Calculated properties

1. Cr2(SO4)3 (R-3), at 600 K: r²SCAN+U single-grain lattice thermal conductivity κ_l (a axis, 100 nm grain) 1.6 W/mK, grain-interior phonon thermal conductivity parallel to b at 100 nm grain size 1.6 W/mK, c-axis κ_ph within one 100 nm crystallite 1.7 W/mK
2. berlinite (AlPO4) (P3121), at 600 K: r²SCAN single-grain lattice thermal conductivity κ_l (a axis, 100 nm grain) 2.1 W/mK, grain-interior phonon thermal conductivity parallel to b at 100 nm grain size 2.1 W/mK, c-axis κ_ph within one 100 nm crystallite 4.0 W/mK